Calculated properties

When Sc6CoZn5 (Cmmm) is calculated with DFT-r2SCAN, the ⟨q<sub>Bader</sub>⟩(Sc) is 1.45 e, the ⟨q<sub>Bader</sub>⟩(Co) is -1.70 e and the ⟨q<sub>Bader</sub>⟩(Zn) is -1.40 e.
When Nb<sub>2</sub>GaAl (P2<sub>1</sub>/m, monoclinic) is calculated with DFT-r2SCAN, the ⟨q<sub>Bader</sub>⟩(Nb) is 0.57 e, the ⟨q<sub>Bader</sub>⟩(Ga) is -1.55 e and the ⟨q<sub>Bader</sub>⟩(Al) is 0.41 e.
When Ba3ScHf2O9 (P-3m1) is calculated with DFT-r2SCAN, the ⟨q<sub>Bader</sub>⟩(Ba) is 1.58 e, the ⟨q<sub>Bader</sub>⟩(Sc) is 2.10 e, the ⟨q<sub>Bader</sub>⟩(Hf) is 2.67 e and the ⟨q<sub>Bader</sub>⟩(O) is -1.35 e.
We ran DFT-r2SCAN on Co<sub>3</sub>ZnIn<sub>2</sub> (P4/mmm, tetragonal) and found that its ⟨q<sub>Bader</sub>⟩(Co) is -0.21 e, its ⟨q<sub>Bader</sub>⟩(Zn) is 0.09 e and its ⟨q<sub>Bader</sub>⟩(In) is 0.27 e.
When V<sub>4</sub>SiSb<sub>2</sub> (I4/mcm, tetragonal) is calculated with DFT-r2SCAN, the ⟨q<sub>Bader</sub>⟩(V) is 0.80 e, the ⟨q<sub>Bader</sub>⟩(Si) is -1.24 e and the ⟨q<sub>Bader</sub>⟩(Sb) is -0.97 e.
We ran r²SCAN+U on Na<sub>2</sub>VOF<sub>4</sub> (C2/c, monoclinic) and found that its ⟨q<sub>Bader</sub>⟩(Na) is 0.91 e, its ⟨q<sub>Bader</sub>⟩(V) is 2.23 e, its ⟨q<sub>Bader</sub>⟩(O) is -0.91 e and its ⟨q<sub>Bader</sub>⟩(F) is -0.79 e.
When CsAc(SO<sub>4</sub>)<sub>2</sub> (P2<sub>1</sub>/m, monoclinic) is calculated with DFT-r2SCAN, the ⟨q<sub>Bader</sub>⟩(Cs) is 0.92 e, the ⟨q<sub>Bader</sub>⟩(Ac) is 2.49 e, the ⟨q<sub>Bader</sub>⟩(S) is 4.09 e and the ⟨q<sub>Bader</sub>⟩(O) is -1.45 e.
We ran DFT-r2SCAN on CrRhIr<sub>3</sub> (Cm, monoclinic) and found that its ⟨q<sub>Bader</sub>⟩(Cr) is 1.02 e, its ⟨q<sub>Bader</sub>⟩(Rh) is -0.07 e and its ⟨q<sub>Bader</sub>⟩(Ir) is -0.32 e.
When V<sub>4</sub>WMn<sub>3</sub> (P4/mmm, tetragonal) is calculated with DFT-r2SCAN, the ⟨q<sub>Bader</sub>⟩(V) is 0.63 e, the ⟨q<sub>Bader</sub>⟩(W) is -0.87 e and the ⟨q<sub>Bader</sub>⟩(Mn) is -0.55 e.
When GdScO<sub>3</sub> (R-3, rhombohedral) is calculated with DFT-r2SCAN, the ⟨q<sub>Bader</sub>⟩(Gd) is 2.12 e, the ⟨q<sub>Bader</sub>⟩(Sc) is 2.10 e and the ⟨q<sub>Bader</sub>⟩(O) is -1.40 e.
We ran DFT-r2SCAN on Nd<sub>3</sub>Ga (Pm-3m, cubic) and found that its ⟨q<sub>Bader</sub>⟩(Nd) is 0.58 e and its ⟨q<sub>Bader</sub>⟩(Ga) is -1.75 e.
We ran DFT-r2SCAN on Na<sub>5</sub>CuF<sub>8</sub> (Cmmm, orthorhombic) and found that its ⟨q<sub>Bader</sub>⟩(Na) is 0.90 e, its ⟨q<sub>Bader</sub>⟩(Cu) is 1.72 e and its ⟨q<sub>Bader</sub>⟩(F) is -0.78 e.
We ran r²SCAN+U on K<sub>2</sub>Fe(SO<sub>4</sub>)<sub>2</sub>·2H<sub>2</sub>O (P-1, triclinic) and found that its ⟨q<sub>Bader</sub>⟩(K) is 0.90 e, its ⟨q<sub>Bader</sub>⟩(Fe) is 1.56 e, its ⟨q<sub>Bader</sub>⟩(H) is 0.63 e, its ⟨q<sub>Bader</sub>⟩(S) is 4.06 e and its ⟨q<sub>Bader</sub>⟩(O) is -1.40 e.
When Ba<sub>9</sub>La<sub>2</sub>S<sub>12</sub> (C2/m, monoclinic) is calculated with r²SCAN+rVV10, the ⟨q<sub>Bader</sub>⟩(Ba) is 1.46 e, the ⟨q<sub>Bader</sub>⟩(La) is 1.94 e and the ⟨q<sub>Bader</sub>⟩(S) is -1.42 e.
We ran r²SCAN+U on CaCuF<sub>4</sub> (I4<sub>1</sub>/a, tetragonal) and found that its ⟨q<sub>Bader</sub>⟩(Ca) is 1.70 e, its ⟨q<sub>Bader</sub>⟩(Cu) is 1.42 e and its ⟨q<sub>Bader</sub>⟩(F) is -0.78 e.
We ran r²SCAN+rVV10 on Sr3RhSb2 (Pnma) and found that its ⟨q<sub>Bader</sub>⟩(Sr) is 1.35 e, its ⟨q<sub>Bader</sub>⟩(Rh) is -1.08 e and its ⟨q<sub>Bader</sub>⟩(Sb) is -1.48 e.
When MgPt<sub>4</sub>Ge<sub>2</sub> (P4<sub>2</sub>/mnm, tetragonal) is calculated with DFT-r2SCAN, the ⟨q<sub>Bader</sub>⟩(Mg) is 1.68 e, the ⟨q<sub>Bader</sub>⟩(Pt) is -0.71 e and the ⟨q<sub>Bader</sub>⟩(Ge) is 0.58 e.
When MgFeZn (Imma, orthorhombic) is calculated with DFT-r2SCAN, the ⟨q<sub>Bader</sub>⟩(Mg) is 1.54 e, the ⟨q<sub>Bader</sub>⟩(Fe) is -0.70 e and the ⟨q<sub>Bader</sub>⟩(Zn) is -0.83 e.
When SrYIn (I4/mmm) is calculated with DFT-r2SCAN, the ⟨q<sub>Bader</sub>⟩(Sr) is 1.27 e, the ⟨q<sub>Bader</sub>⟩(Y) is 0.95 e and the ⟨q<sub>Bader</sub>⟩(In) is -2.20 e.
When Ag<sub>7</sub>Au<sub>2</sub>In<sub>2</sub> (C2/m, monoclinic) is calculated with DFT-r2SCAN, the ⟨q<sub>Bader</sub>⟩(Ag) is -0.02 e, the ⟨q<sub>Bader</sub>⟩(Au) is -0.50 e and the ⟨q<sub>Bader</sub>⟩(In) is 0.55 e.
We ran DFT-r2SCAN on Rb<sub>2</sub>Pb<sub>3</sub>O<sub>6</sub> (C2/m, monoclinic) and found that its ⟨q<sub>Bader</sub>⟩(Rb) is 0.86 e, its ⟨q<sub>Bader</sub>⟩(Pb) is 1.78 e and its ⟨q<sub>Bader</sub>⟩(O) is -1.18 e.
We ran DFT-r2SCAN on Cs<sub>2</sub>Sb<sub>4</sub>O<sub>7</sub> (P-1, triclinic) and found that its ⟨q<sub>Bader</sub>⟩(Cs) is 0.86 e, its ⟨q<sub>Bader</sub>⟩(Sb) is 1.86 e and its ⟨q<sub>Bader</sub>⟩(O) is -1.31 e.
We ran DFT-r2SCAN on Pt<sub>4</sub>Cu<sub>3</sub>Ge (I4/mmm, tetragonal) and found that its ⟨q<sub>Bader</sub>⟩(Pt) is -0.49 e, its ⟨q<sub>Bader</sub>⟩(Cu) is 0.40 e and its ⟨q<sub>Bader</sub>⟩(Ge) is 0.78 e.
When La<sub>2</sub>ZrRh<sub>4</sub>Sb<sub>3</sub> (P-4m2, tetragonal) is calculated with DFT-r2SCAN, the ⟨q<sub>Bader</sub>⟩(La) is 1.54 e, the ⟨q<sub>Bader</sub>⟩(Zr) is 1.42 e, the ⟨q<sub>Bader</sub>⟩(Rh) is -0.99 e and the ⟨q<sub>Bader</sub>⟩(Sb) is -0.19 e.
We ran DFT-r2SCAN on V<sub>4</sub>FeRh (P4/mmm, tetragonal) and found that its ⟨q<sub>Bader</sub>⟩(V) is 0.52 e, its ⟨q<sub>Bader</sub>⟩(Fe) is -0.83 e and its ⟨q<sub>Bader</sub>⟩(Rh) is -1.25 e.
When BaNi<sub>2</sub>Ir (R3m, rhombohedral) is calculated with DFT-r2SCAN, the ⟨q<sub>Bader</sub>⟩(Ba) is 1.25 e, the ⟨q<sub>Bader</sub>⟩(Ni) is -0.16 e and the ⟨q<sub>Bader</sub>⟩(Ir) is -0.93 e.
We ran DFT-r2SCAN on Sc<sub>2</sub>FeRu<sub>2</sub>Rh<sub>3</sub>B<sub>2</sub> (Pbam, orthorhombic) and found that its ⟨q<sub>Bader</sub>⟩(Sc) is 1.62 e, its ⟨q<sub>Bader</sub>⟩(Fe) is 0.49 e, its ⟨q<sub>Bader</sub>⟩(Ru) is -0.64 e, its ⟨q<sub>Bader</sub>⟩(Rh) is -0.69 e and its ⟨q<sub>Bader</sub>⟩(B) is -0.20 e.
When MnPt<sub>3</sub>Cu (Cmcm, orthorhombic) is calculated with DFT-r2SCAN, the ⟨q<sub>Bader</sub>⟩(Mn) is 1.06 e, the ⟨q<sub>Bader</sub>⟩(Pt) is -0.46 e and the ⟨q<sub>Bader</sub>⟩(Cu) is 0.31 e.
When MnRh6Zn5 (Cmmm) is calculated with DFT-r2SCAN, the ⟨q<sub>Bader</sub>⟩(Mn) is 0.88 e, the ⟨q<sub>Bader</sub>⟩(Rh) is -0.52 e and the ⟨q<sub>Bader</sub>⟩(Zn) is 0.45 e.
When Ni<sub>3</sub>FeTe<sub>4</sub> (P-43m, cubic) is calculated with DFT-r2SCAN, the ⟨q<sub>Bader</sub>⟩(Ni) is 0.06 e, the ⟨q<sub>Bader</sub>⟩(Fe) is 0.59 e and the ⟨q<sub>Bader</sub>⟩(Te) is -0.19 e.
We ran DFT-r2SCAN on CoNi (P-3m1, trigonal) and found that its ⟨q<sub>Bader</sub>⟩(Co) is 0.07 e and its ⟨q<sub>Bader</sub>⟩(Ni) is -0.07 e.
When CuTi2O2(PO4)2 (P21/c) is calculated with r²SCAN+U, the ⟨q<sub>Bader</sub>⟩(Cu) is 1.31 e, the ⟨q<sub>Bader</sub>⟩(Ti) is 2.43 e, the ⟨q<sub>Bader</sub>⟩(P) is 3.91 e and the ⟨q<sub>Bader</sub>⟩(O) is -1.40 e.